First-principles data

DFT (r2SCAN) gives an interstitially incorporated O2 molecule in amorphous indium-gallium oxide (In:Ga molar ratio of 3:1) (charge -1, as a superoxide ion, with O bonded to In at 2.28 Å, In at 2.33 Å, and O bonded to In at 2.50 Å) (remark: a learned potential made the glass) a bond length d(O-O) of 1.344 angstrom, a highest local vibrational mode frequency of the defect (harmonic, frozen host) of 1114 1/cm and an average partial charge of that oxygen from Bader analysis of -0.42 e.
DFT (r2SCAN) gives an interstitial O2 molecule in a-InGaZnO of composition In:Ga:Zn = 5:1:6 (charge -2, as a peroxide ion, with O bonded to Zn at 2.03 Å, In at 2.33 Å, and O bonded to Zn at 2.05 Å, In at 2.30 Å, In at 2.39 Å) (remark: a learned potential made the glass) a bond length d(O-O) of 1.491 angstrom, a highest local vibrational mode frequency of the defect (harmonic, frozen host) of 854 1/cm and an average partial charge of that oxygen from Bader analysis of -0.71 e.
DFT (r2SCAN) gives interstitial O in amorphous Ga-Zn-O with an Ga/Zn atomic ratio of 2/1 (charge 0, as a peroxide ion, with O bonded to Ga at 1.94 Å, Ga at 1.96 Å, and O bonded to Ga at 1.89 Å, Zn at 2.33 Å) (remark: a learned potential made the glass; the holes would rather be in the valence band) a bond length d(O-O) of 1.480 angstrom, a highest local vibrational mode frequency of the defect (harmonic, frozen host) of 883 1/cm and an average partial charge of that oxygen from Bader analysis of -0.70 e.
DFT (r2SCAN) gives a-In-Ga-Zn-O (In:Ga:Zn = 10:1:1) containing an O_i defect (charge 0, as a peroxide ion, with O bonded to In at 2.28 Å, In at 2.28 Å, and O bonded to Ga at 1.92 Å, In at 2.23 Å, In at 2.60 Å) (remark: a learned potential made the glass) a bond length d(O-O) of 1.516 angstrom, a highest local vibrational mode frequency of the defect (harmonic, frozen host) of 845 1/cm and an average partial charge of that oxygen from Bader analysis of -0.73 e.
DFT (r2SCAN) predicts that an interstitial O2 molecule in amorphous In-Zn oxide (In:Zn = 1:2) (charge -2, as a peroxide ion, with O bonded to Zn at 2.01 Å, Zn at 2.03 Å, Zn at 2.14 Å, and O bonded to Zn at 1.99 Å, Zn at 2.21 Å, In at 2.21 Å) (remark: a learned potential made the glass) has a bond length d(O-O) of 1.459 angstrom, a highest local vibrational mode frequency of the defect (harmonic, frozen host) of 917 1/cm and an average partial charge of that oxygen from Bader analysis of -0.70 e.
DFT (r2SCAN) gives a peroxide defect formed by hole self-trapping (charge state +2) in a-InGaZnO4 (charge +2, as a peroxide ion, with O bonded to Zn at 1.88 Å, In at 2.43 Å, Zn at 2.49 Å, and O bonded to Zn at 2.01 Å, Zn at 2.09 Å) (remark: a learned potential made the glass; the holes would rather be in the valence band) a bond length d(O-O) of 1.515 angstrom, a highest local vibrational mode frequency of the defect (harmonic, frozen host) of 813 1/cm and an average partial charge of that oxygen from Bader analysis of -0.71 e.
DFT (r2SCAN) gives a peroxide defect formed by hole self-trapping (charge state +2) in amorphous In-Ga-Zn-O (In:Ga:Zn = 1:2:1) (charge +2, as a peroxide ion, with O bonded to Ga at 1.92 Å, In at 2.48 Å, and O bonded to Ga at 2.10 Å, In at 2.18 Å, Zn at 2.22 Å) (remark: a learned potential made the glass; the holes would rather be in the valence band) a bond length d(O-O) of 1.510 angstrom, a highest local vibrational mode frequency of the defect (harmonic, frozen host) of 824 1/cm and an average partial charge of that oxygen from Bader analysis of -0.72 e.
DFT (r2SCAN) gives a-In-Ga-Zn-O (In:Ga:Zn = 3:1:1) containing an O_i defect (charge 0, as a peroxide ion, with O bonded to In at 2.19 Å, In at 2.24 Å, and O bonded to Zn at 2.05 Å, In at 2.21 Å, In at 2.22 Å) (remark: a learned potential made the glass) a bond length d(O-O) of 1.455 angstrom, a highest local vibrational mode frequency of the defect (harmonic, frozen host) of 952 1/cm and an average partial charge of that oxygen from Bader analysis of -0.71 e.
DFT (r2SCAN) predicts that a peroxide defect formed by hole self-trapping (charge state +2) in amorphous In-Ga-Zn-O (In:Ga:Zn = 5:1:3) (charge +2, as a peroxide ion, with O bonded to In at 2.13 Å, In at 2.24 Å, and O bonded to In at 2.19 Å, In at 2.27 Å, In at 2.64 Å) (remark: a learned potential made the glass; the holes would rather be in the valence band) has a bond length d(O-O) of 1.489 angstrom, a highest local vibrational mode frequency of the defect (harmonic, frozen host) of 860 1/cm and an average partial charge of that oxygen from Bader analysis of -0.70 e.
DFT (r2SCAN) gives interstitial O in amorphous In-Zn-O with an In/Zn atomic ratio of 2/1 (charge 0, as a peroxide ion, with O bonded to In at 2.18 Å, In at 2.28 Å, In at 2.38 Å, In at 2.59 Å, and O bonded to In at 2.23 Å, In at 2.33 Å, In at 2.49 Å) (remark: a learned potential made the glass) a bond length d(O-O) of 1.539 angstrom, a highest local vibrational mode frequency of the defect (harmonic, frozen host) of 801 1/cm and an average partial charge of that oxygen from Bader analysis of -0.75 e.
DFT (r2SCAN) gives a peroxide defect formed by hole self-trapping (charge state +2) in amorphous In-Ga-Zn-O (In:Ga:Zn = 4:1:1) (charge +2, as a peroxide ion, with O bonded to In at 2.18 Å, In at 2.25 Å, and O bonded to Zn at 2.04 Å, In at 2.38 Å, In at 2.57 Å) (remark: a learned potential made the glass) a bond length d(O-O) of 1.496 angstrom, a highest local vibrational mode frequency of the defect (harmonic, frozen host) of 849 1/cm and an average partial charge of that oxygen from Bader analysis of -0.70 e.
DFT (r2SCAN) gives an interstitial O2 molecule in a-InGaZnO of composition In:Ga:Zn = 1:3:2 (charge -1, as a superoxide ion, with O bonded to In at 2.21 Å, Zn at 2.45 Å, and O bonded to Zn at 2.19 Å) (remark: a learned potential made the glass) a bond length d(O-O) of 1.322 angstrom, a highest local vibrational mode frequency of the defect (harmonic, frozen host) of 1181 1/cm and an average partial charge of that oxygen from Bader analysis of -0.40 e.
DFT (r2SCAN) gives an interstitial O2 molecule in a-InGaZnO of composition In:Ga:Zn = 2:1:1 (charge -2, as a peroxide ion, with O bonded to In at 2.20 Å, In at 2.28 Å, and O bonded to Zn at 2.04 Å, In at 2.32 Å) (remark: a learned potential made the glass; in a larger cell the conduction band may take its electrons) a bond length d(O-O) of 1.488 angstrom, a highest local vibrational mode frequency of the defect (harmonic, frozen host) of 831 1/cm and an average partial charge of that oxygen from Bader analysis of -0.69 e.
DFT (r2SCAN) predicts that interstitial O in amorphous In-Zn oxide (In:Zn = 1:1) (charge 0, as a peroxide ion, with O bonded to In at 2.16 Å, In at 2.16 Å, and O bonded to Zn at 2.01 Å, In at 2.23 Å) (remark: a learned potential made the glass) has a bond length d(O-O) of 1.486 angstrom, a highest local vibrational mode frequency of the defect (harmonic, frozen host) of 875 1/cm and an average partial charge of that oxygen from Bader analysis of -0.71 e.
DFT (r2SCAN) gives an interstitial O2 molecule in amorphous In-Ga-Zn oxide (In:Ga:Zn = 3:2:1) (charge 0, as a triplet O2 molecule, with O bonded to no metal, and O bonded to no metal) (remark: a learned potential made the glass) a bond length d(O-O) of 1.206 angstrom, a highest local vibrational mode frequency of the defect (harmonic, frozen host) of 1585 1/cm and an average partial charge of that oxygen from Bader analysis of -0.04 e.
DFT (r2SCAN) predicts that an interstitial O2 molecule in a-InGaZnO of composition In:Ga:Zn = 1:1:4 (charge -1, as a superoxide ion, with O bonded to Zn at 2.18 Å, and O bonded to Ga at 2.07 Å, Zn at 2.26 Å) (remark: a learned potential made the glass) has a bond length d(O-O) of 1.328 angstrom, a highest local vibrational mode frequency of the defect (harmonic, frozen host) of 1165 1/cm and an average partial charge of that oxygen from Bader analysis of -0.41 e.
DFT (r2SCAN) gives an interstitially incorporated O2 molecule in amorphous indium-zinc oxide (In:Zn molar ratio of 1:3) (charge -1, as a superoxide ion, with O bonded to Zn at 2.05 Å, Zn at 2.40 Å, and O bonded to Zn at 2.27 Å, In at 2.50 Å, In at 2.55 Å) (remark: a learned potential made the glass) a bond length d(O-O) of 1.333 angstrom, a highest local vibrational mode frequency of the defect (harmonic, frozen host) of 1108 1/cm and an average partial charge of that oxygen from Bader analysis of -0.43 e.
DFT (r2SCAN) gives a peroxide defect formed by hole self-trapping (charge state +2) in amorphous In-Ga-Zn-O (In:Ga:Zn = 1:4:1) (charge +2, as a peroxide ion, with O bonded to In at 2.23 Å, Ga at 2.31 Å, and O bonded to Ga at 1.92 Å, Zn at 2.13 Å) (remark: a learned potential made the glass; the holes would rather be in the valence band) a bond length d(O-O) of 1.488 angstrom, a highest local vibrational mode frequency of the defect (harmonic, frozen host) of 866 1/cm and an average partial charge of that oxygen from Bader analysis of -0.71 e.
DFT (r2SCAN) gives an interstitially incorporated O2 molecule in amorphous indium-gallium oxide (In:Ga molar ratio of 1:5) (defect charge 0, O2 in the triplet state, with no O–metal bonding) (remark: a learned potential made the glass) a bond length d(O-O) of 1.206 angstrom, a highest local vibrational mode frequency of the defect (harmonic, frozen host) of 1582 1/cm and an average partial charge of that oxygen from Bader analysis of -0.04 e.
DFT (r2SCAN) gives an interstitial O2 molecule in a-InGaZnO of composition In:Ga:Zn = 3:1:2 (charge -2, as a peroxide ion, with O bonded to Ga at 2.03 Å, In at 2.26 Å, In at 2.42 Å, and O bonded to Zn at 1.97 Å, Ga at 2.04 Å) (remark: a learned potential made the glass) a bond length d(O-O) of 1.486 angstrom, a highest local vibrational mode frequency of the defect (harmonic, frozen host) of 864 1/cm and an average partial charge of that oxygen from Bader analysis of -0.72 e.
DFT (r2SCAN) gives a peroxide defect formed by hole self-trapping (charge state +2) in amorphous In-Ga-Zn-O (In:Ga:Zn = 2:1:2) (charge +2, as a peroxide ion, with O bonded to Zn at 2.03 Å, In at 2.28 Å, In at 2.40 Å, and O bonded to Zn at 2.03 Å, Zn at 2.11 Å, In at 2.14 Å) (remark: a learned potential made the glass; the holes would rather be in the valence band) a bond length d(O-O) of 1.532 angstrom, a highest local vibrational mode frequency of the defect (harmonic, frozen host) of 766 1/cm and an average partial charge of that oxygen from Bader analysis of -0.72 e.
DFT (r2SCAN) predicts that STHs (O-O peroxide defect, q = +2) in a-Ga-Zn-O (Ga/Zn = 1/1) (charge +2, as a peroxide ion, with O bonded to Ga at 1.89 Å, Ga at 2.15 Å, and O bonded to Zn at 2.08 Å, Zn at 2.13 Å, Zn at 2.17 Å) (remark: a learned potential made the glass; the holes would rather be in the valence band) has a bond length d(O-O) of 1.484 angstrom, a highest local vibrational mode frequency of the defect (harmonic, frozen host) of 883 1/cm and an average partial charge of that oxygen from Bader analysis of -0.71 e.